Calculated properties

Calculations on rhombohedral CaAlBSnO6 (R3) with PBE+D3(BJ) (remark: doubtful: it includes the strain energy of another functional's geometry) yield a CaB2SnO6–CaAl2SnO6 mixing energy (R-3 endmembers as reference) of 147.2 meV/atom.